| Formula | Symmetry | Case | Theory | Result |
|---|---|---|---|---|
| Mg-Cu-Zn compound Mg4CuZn | - | (100) surface slab, ~13 Å thick | HSE06 | calculated band gap 0.0 eV |
| RhCo3Ni2Al6 | Fmmm | - | PBEsol | density of states within about 0.4 eV of the Fermi level 0.541 states/eV per atom; spin polarisation near the Fermi level -0.34 %; largest spin moment on one atom 0.267 μB |
| ruthenium palladium platinum oxide RuPdPtO6 | P312, No. 149 | - | r2SCAN+rVV10 | density of states within about 0.4 eV of the Fermi level 0.331 states/eV per atom; spin polarisation near the Fermi level -94.28 %; largest spin moment on one atom 1.248 μB; energy of mixing from RuPd2O6 and RuPt2O6 in the P-31m structure -2.858 meV/atom |
| TaMoSe3Te | Cm, No. 8 | freestanding sheet, layer count 1 | r2SCAN+D3(BJ) | cleavage energy 0.4 J/m² |